Computed values

- wz-ZnO with Mg on 50% of all cation sites, ordered into alternate cation layers along c, Zn₂₄Mg₂₄O₄₈ cell at its equilibrium lattice parameters: DFT (LDA) (remark: not checked against measurements) lattice parameter a 3.225 Å, unit-cell edge c 5.060 Å
- the gas-phase reaction Bi(NMe2)3 + HF → BiF(NMe2)2 + HNMe2: r²SCAN-D4//PBE0-D3(BJ) (remark: not checked against measurements) reaction enthalpy at 298 K -75.0 kJ mol⁻¹
- reaction C₃F₃(g) + e⁻ → CF₂(g) + C₂F⁺(g) + 2e⁻, parent molecule: trifluoropropargyl radical: CCSD(T)//ωB97X-D3(BJ) (remark: not checked against measurements) thermochemical threshold Eth(0 K) 15.15 eV
- a free-standing (110) film of 8 cation layers cut from polar orthorhombic (Pca21) ZrO2, polar axis c, with 3 × (O replaced by 2 F) on each face per 37 Å² cell: r²SCAN+rVV10 (remark: not checked against measurements; it may have no barrier to the lower form; only metastable) effective co-ordination number of cation layer 7, counting inwards from the face whose vacuum level is higher 6.5, effective co-ordination number of cation layer 8, counting inwards from the face whose vacuum level is higher 6.1
- exposed (011) plane of monoclinic HfO₂ (P21/c), bare, lowest termination found: r²SCAN+rVV10 (remark: not checked against measurements) surface energy 1.98 J/m²
- molybdenum (space group No. 229), free-standing (110) slab, 1.78 nm thick,, 8 layers of atoms, upper face decorated with ordered nitrogen adatoms at an areal density of 7.1 nm⁻²: PBEsol on rescaled r²SCAN geometries density of states at the Fermi energy per conductor atom 0.650 states/(eV atom)
- isolated neutral Ne–Sb atom pair, lowest unrestricted SCF solution located: scalar-relativistic r²SCAN ⟨S²⟩ at 0.2 Å 0.75, ⟨S²⟩ at 0.25 Å 0.75, ⟨S²⟩ at 0.3 Å 0.75, ⟨S²⟩ at 0.35 Å 0.76, ⟨S²⟩ at 0.4 Å 0.76, ⟨S²⟩ at 0.45 Å 0.76
- amorphous TiO₂ with 4.1 OH per 100 Å² of surface, reaction C4H12NOSi* + H* → C4H13NOSi at a full inhibitor layer of bis(dimethylamino)dimethylsilane (bound by SiMe2(NMe2)2 + H* → SiC4H12N* + C2H7N; 2.0 per nm²), slab cell with a surface area of 1.46 nm²: transition-state theory on r²SCAN+rVV10 (remark: this method missed its lab check on layers' densities and losses; a higher saddle may lie on the way; one patch of a glass that a learned potential made; the loss may only thin the layer) log10 of the site-normalised net rate (s⁻¹) at 150 °C, parallel reactions not considered 2.2, log10 of the site-normalised net rate (s⁻¹) at 250 °C, parallel reactions not considered 4.5, log10 of the site-normalised net rate (s⁻¹) at 350 °C, parallel reactions not considered 5.7, log10 of the site-normalised net rate (s⁻¹) at 450 °C, parallel reactions not considered 6.6